Computed values

LaHfRh2 [P4/mmm]
functional: r²SCAN
zz component of the La electric-field-gradient tensor in its principal axis system: -21.2 ×10²¹ V/m²
La quadrupolar asymmetry parameter η_Q: 0.00
magnitude of the La quadrupole coupling constant: 106 MHz
position of the highest-frequency peak in the lanthanum NQR spectrum: 22.6 MHz
zz component of the Hf electric-field-gradient tensor in its principal axis system: 5.37 ×10²¹ V/m²
Hf quadrupolar asymmetry parameter η_Q: 0.00

lead(IV) sulfide (PbS₂) [Pa-3, cubic]
functional: r2SCAN+rVV10
zz component of the Pb electric-field-gradient tensor in its principal axis system: 1.01 ×10²¹ V/m²
Pb quadrupolar asymmetry parameter η_Q: 0.00
zz component of the S electric-field-gradient tensor in its principal axis system: 23.5 ×10²¹ V/m²
S quadrupolar asymmetry parameter η_Q: 0.00
magnitude of the S quadrupole coupling constant: 39.4 MHz
position of the highest-frequency peak in the sulfur NQR spectrum: 19.7 MHz